crystal	symmetry	case	functional	remark	result
Li$_3$DySb$_2$	P-3m1, trigonal	vacancy on the Li sublattice, Wyck. 1a, frac. coords. 0 0 0	r²SCAN with HSE06 band edges	Its formation energy is below zero at every Fermi level, so either the crystal takes up this defect in bulk, or a competing phase that would limit it isn't listed; 4f levels left out	(0/−1) defect level above the top of the valence band 0.01 eV; (0/−1) defect level below the bottom of the conduction band 0.12 eV
CdZnSe$_2$	I-42d, tetragonal	Se antisite on the Cd site	r²SCAN+rVV10 with HSE06 band edges	-	(−1/−2) defect level above the top of the valence band 1.72 eV; (−1/−2) defect level below the bottom of the conduction band 0.18 eV